LAK on r²SCAN geometries gives an In atom (bonded to 6 O; to 5 O without the defect; 3.59 Å from the defect) at interstitial H (charge -1; as a hydroxyl; nearest metals Ga at 2.4 Å, Zn at 2.5 Å, Ga at 2.5 Å, Zn at 2.7 Å and Zn at 2.8 Å) in a-InGaZnO4 (cooling rate 3 K/ps) (remark: such values missed their lab check, which had only other elements; a learned potential made the glass; it may ionize in a larger cell; metals trap two of the electrons, and in HSE06 such forms are almost never as stable as charge +1; includes a lasting rearrangement of the glass) a C_Q (e²qQ/h) of ¹¹⁵In of -351 MHz.
LAK on r²SCAN geometries gives an In atom (bonded to 6 O; 3.42 Å from the defect) at interstitial H (charge -1; as H on metal; nearest metals In at 1.7 Å, In at 2.1 Å, In at 3.1 Å, Ga at 3.2 Å and Ga at 3.4 Å) in In-Ga-Zn oxide (amorphous, 4:1:1 metal atomic ratio) (remark: such values missed their lab check, which had only other elements; a learned potential made the glass; usually not the lowest form at this charge) a C_Q (e²qQ/h) of ¹¹⁵In of -107 MHz.
LAK on r²SCAN geometries predicts that an In atom (neighbours O at 2.07, 2.11, 2.12 and 2.13 Å; H at 1.89 Å; nearest metal In at 3.25 Å; 1.89 Å from the defect) at an O vacancy holding one H (charge +1; as H on metal; the missing O was bonded to 3 In and 1 Zn; nearest metals In at 2.1 Å, In at 2.3 Å, Zn at 2.4 Å, In at 2.7 Å and Zn at 3.1 Å) in In-Ga-Zn oxide (amorphous, 4:2:3 metal atomic ratio) (remark: such values missed their lab check, which had only other elements; a learned potential made the glass) has a C_Q (e²qQ/h) of ¹¹⁵In of -216 MHz and a quadrupolar asymmetry parameter ηQ of 0.88.
LAK on r²SCAN geometries gives an In atom (neighbours O at 2.14, 2.15, 2.17, 2.20 and 2.20 Å; nearest metal In at 3.12 Å; 2.14 Å from the defect) at an O vacancy (charge +2; the missing O was bonded to 3 In; nearest metals In at 2.1 Å, In at 2.5 Å, In at 3.3 Å, In at 3.4 Å and In at 3.5 Å) in In2O3 (amorphous) (remark: such values missed their lab check, which had only other elements; a learned potential made the glass; includes a lasting rearrangement of the glass; the sign means little, as η is near 1) a C_Q (e²qQ/h) of ¹¹⁵In of 185 MHz and a quadrupolar asymmetry parameter ηQ of 0.96.
HSE06 on r²SCAN geometries gives an In atom (with a share of the trapped electrons; neighbours O at 2.07, 2.22, 2.23 and 2.34 Å; H at 1.70 Å; nearest metal Ga at 2.88 Å; 1.7 Å from the defect) at an O vacancy holding one H (charge -1; as H on metal; the missing O was bonded to 4 In; nearest metals Ga at 1.6 Å, In at 2.2 Å, In at 2.3 Å, In at 2.6 Å and In at 3.7 Å) in In-Ga-O in the amorphous phase (In:Ga at. ratio 3:1) (remark: such values missed their lab check, which had only other elements; a learned potential made the glass; it may ionize in a larger cell; metals trap two of the electrons, and in HSE06 such forms are almost never as stable as charge +1) a C_Q (e²qQ/h) of ¹¹⁵In of -524 MHz and a quadrupolar asymmetry parameter ηQ of 0.45.
LAK on r²SCAN geometries gives an In atom (bonded to 5 O; 2.57 Å from the defect) at an O vacancy holding one H (charge +1; as H on metal; the missing O was bonded to 2 In and 2 Zn; nearest metals Zn at 1.8 Å, Zn at 2.0 Å, In at 2.3 Å, In at 2.6 Å and Ga at 3.4 Å) in In-Ga-Zn oxide (amorphous, 2:1:1 metal atomic ratio) (remark: such values missed their lab check, which had only other elements; a learned potential made the glass) a C_Q (e²qQ/h) of ¹¹⁵In of -185 MHz.
LAK on r²SCAN geometries predicts that an In atom (bonded to 6 O; 3.35 Å from the defect) at interstitial H (charge -1; as H on metal; nearest metals Zn at 1.6 Å, Zn at 1.7 Å, In at 3.0 Å, Zn at 3.3 Å and In at 3.4 Å) in amorphous In-Zn oxide (In:Zn = 2:1) (remark: such values missed their lab check, which had only other elements; a learned potential made the glass; usually not the lowest form at this charge) has a C_Q (e²qQ/h) of ¹¹⁵In of 273 MHz.
r2SCAN gives an In atom (bonded to 6 O; 3.87 Å from the defect) at an O vacancy holding one H (charge +1; as H on metal; the missing O was bonded to 4 In; nearest metals In at 2.2 Å, In at 2.3 Å, In at 2.5 Å, In at 2.7 Å and Zn at 2.9 Å) in In-Zn-O in the amorphous phase (In:Zn at. ratio 5:1) (remark: such values missed their lab check, which had only other elements; a learned potential made the glass; the sign means little, as η is near 1) a C_Q (e²qQ/h) of ¹¹⁵In of -218 MHz and a quadrupolar asymmetry parameter ηQ of 0.99.